{"compound": "tetragonal BaSrMg₂F₈", "space_group": "I4̄, #82", "method": "DFT-r2SCAN", "first-neighbor distance r(Mg–F) [Å]": 1.89, "first-neighbor distance r(Sr–F) [Å]": 2.51, "first-neighbor distance r(Ba–F) [Å]": 2.63}
{"compound": "orthorhombic NbPdPt₆", "space_group": "Fmmm, #69", "method": "DFT-r2SCAN", "first-neighbor distance r(Nb–Pt) [Å]": 2.76, "nearest-neighbour spacing d(Pt–Pt) [Å]": 2.77, "first-neighbor distance r(Nb–Pd) [Å]": 2.79}
{"compound": "tetragonal Ra₂PoF₂", "space_group": "I4/mmm, #139", "method": "r²SCAN+rVV10", "first-neighbor distance r(Ra–F) [Å]": 2.73, "first-neighbor distance r(Ra–Po) [Å]": 3.83}
{"compound": "cubic Cs₃Re₃S₄I₄", "space_group": "Fm3̄m, #225", "method": "r²SCAN+rVV10", "first-neighbor distance r(Re–S) [Å]": 2.41, "first-neighbor distance r(Re–I) [Å]": 2.79, "first-neighbor distance r(Cs–S) [Å]": 3.61, "first-neighbor distance r(S–I) [Å]": 3.90}
{"compound": "monoclinic La₃Co₂Si₄", "space_group": "C2/m, #12", "method": "DFT-r2SCAN", "first-neighbor distance r(Co–Si) [Å]": 2.27, "first-neighbor distance r(La–Si) [Å]": 3.09}
{"compound": "triclinic K₂PuCl₄F₂", "space_group": "P1̄, #2", "method": "r²SCAN+U", "first-neighbor distance r(Pu–F) [Å]": 2.12, "first-neighbor distance r(Pu–Cl) [Å]": 2.63, "first-neighbor distance r(K–F) [Å]": 2.68}
{"compound": "tetragonal Ca₅CuAg₄", "space_group": "P4/mmm, #123", "method": "DFT-r2SCAN", "first-neighbor distance r(Ca–Cu) [Å]": 3.10, "first-neighbor distance r(Ca–Ag) [Å]": 3.18}
{"compound": "La2Sb5", "space_group": "P21/m", "method": "r²SCAN+rVV10", "nearest-neighbour spacing d(Sb–Sb) [Å]": 2.83, "first-neighbor distance r(La–Sb) [Å]": 3.26}
{"compound": "C6H16F2N4O2", "space_group": "P1", "method": "r²SCAN+rVV10", "first-neighbor distance r(H–N) [Å]": 1.01, "first-neighbor distance r(H–F) [Å]": 1.07, "first-neighbor distance r(C–H) [Å]": 1.09, "first-neighbor distance r(C–O) [Å]": 1.25, "first-neighbor distance r(C–N) [Å]": 1.33}
{"compound": "fluorpyromorphite (Pb₅(PO₄)₃F)", "method": "DFT-r2SCAN", "first-neighbor distance r(P–O) [Å]": 1.54, "first-neighbor distance r(Pb–F) [Å]": 2.46, "first-neighbor distance r(Pb–O) [Å]": 2.47}
{"compound": "cubic ScPdAuGa", "space_group": "F4̄3m, #216", "method": "DFT-r2SCAN", "first-neighbor distance r(Pd–Ga) [Å]": 2.79, "first-neighbor distance r(Sc–Au) [Å]": 2.79, "first-neighbor distance r(Sc–Pd) [Å]": 2.79}
{"compound": "orthorhombic Nb₄Ga₂N", "space_group": "Pbam, #55", "method": "DFT-r2SCAN", "first-neighbor distance r(Nb–N) [Å]": 2.16, "nearest-neighbour spacing d(Ga–Ga) [Å]": 2.69}
{"compound": "monoclinic Rb₂Na₃InI₆", "space_group": "C2/m, #12", "method": "r²SCAN+rVV10", "first-neighbor distance r(Na–I) [Å]": 3.22, "first-neighbor distance r(In–I) [Å]": 3.51, "first-neighbor distance r(Rb–I) [Å]": 3.55}
{"compound": "Y8As4PSe3", "space_group": "R-3m", "method": "DFT-r2SCAN", "first-neighbor distance r(Y–As) [Å]": 2.85, "first-neighbor distance r(Y–P) [Å]": 2.86, "first-neighbor distance r(Y–Se) [Å]": 2.93}
{"compound": "tetragonal CrFe₃Pt₁₂", "space_group": "P4/mmm, #123", "method": "DFT-r2SCAN", "first-neighbor distance r(Fe–Pt) [Å]": 2.73, "nearest-neighbour spacing d(Pt–Pt) [Å]": 2.73, "first-neighbor distance r(Cr–Pt) [Å]": 2.75}
{"compound": "hexagonal YRh₂Al₃", "space_group": "P6/mmm, #191", "method": "DFT-r2SCAN", "first-neighbor distance r(Rh–Al) [Å]": 2.56, "first-neighbor distance r(Y–Rh) [Å]": 3.10}
{"compound": "tetragonal LaNiAgP₂", "space_group": "P4/nmm, #129", "method": "DFT-r2SCAN", "first-neighbor distance r(Ni–P) [Å]": 2.30, "first-neighbor distance r(Ag–P) [Å]": 2.68, "first-neighbor distance r(La–P) [Å]": 3.09}
{"compound": "tetragonal NbRh₄Pt₄", "space_group": "I4/mmm, #139", "method": "DFT-r2SCAN", "nearest-neighbour spacing d(Rh–Rh) [Å]": 2.68, "first-neighbor distance r(Nb–Rh) [Å]": 2.70, "first-neighbor distance r(Nb–Pt) [Å]": 2.72}
{"compound": "monoclinic Ca₂AgMnCl₈", "space_group": "P2/m, #10", "method": "r²SCAN+U+rVV10", "first-neighbor distance r(Mn–Cl) [Å]": 2.50, "first-neighbor distance r(Ag–Cl) [Å]": 2.54, "first-neighbor distance r(Ca–Cl) [Å]": 2.69}
{"compound": "tetragonal BaMg₂In₂", "space_group": "P4/mmm, #123", "method": "DFT-r2SCAN", "first-neighbor distance r(Mg–In) [Å]": 2.98, "first-neighbor distance r(Ba–In) [Å]": 3.73}
{"compound": "orthorhombic Sr₃MgPt₃", "space_group": "Cmcm, #63", "method": "DFT-r2SCAN", "first-neighbor distance r(Mg–Pt) [Å]": 2.68, "nearest-neighbour spacing d(Pt–Pt) [Å]": 2.74, "first-neighbor distance r(Sr–Pt) [Å]": 3.08}
{"compound": "tetragonal K₅PPo", "space_group": "P4/mmm, #123", "method": "r²SCAN+rVV10", "first-neighbor distance r(K–P) [Å]": 3.25, "nearest-neighbour spacing d(K–K) [Å]": 3.39, "first-neighbor distance r(K–Po) [Å]": 3.78}
{"compound": "Ca4Ag2Au", "space_group": "R-3m", "method": "DFT-r2SCAN", "first-neighbor distance r(Ca–Ag) [Å]": 3.13, "first-neighbor distance r(Ca–Au) [Å]": 3.13}
{"compound": "Ra(OH)2·H2O", "space_group": "P21/m", "method": "DFT-r2SCAN", "first-neighbor distance r(O–H) [Å]": 0.96, "first-neighbor distance r(Ra–O) [Å]": 2.72}